Calculated properties

r2SCAN run on Al2(Se2O5)(SeO3)2 (No. 7) finished: hole effective mass along a direction 6° from [101] = 4.7 m0, hole effective mass along b = 8.7 m0, hole effective mass along a direction 11° from [10−1] = 12 m0